Simulation summary

* MgZr4Ir5 (space group P4/mmm): r²SCAN bulk modulus B0 186 GPa
* Cs4In2S5 (space group P-1): r²SCAN+rVV10 bulk modulus B0 20 GPa